CdZn3O4 (space group P-43m) by PBEsol -> transverse sound velocity vt of the polycrystalline aggregate 2.283 km s⁻¹, Debye temperature derived from elastic moduli 328.1 K
Ta2FeMnO8 (space group Cm) by PET-OMat-S (machine-learned potential) -> transverse sound velocity vt of the polycrystalline aggregate 3.062 km s⁻¹, Debye temperature derived from elastic moduli 432.7 K
SrBa3 (space group Fm-3m) by r²SCAN -> transverse sound velocity vt of the polycrystalline aggregate 1.300 km s⁻¹, Debye temperature derived from elastic moduli 108.1 K
ZrHfSc3YO10 (space group Cm) by SevenNet-0 (machine-learned potential) -> transverse sound velocity vt of the polycrystalline aggregate 3.414 km s⁻¹, Debye temperature derived from elastic moduli 469.1 K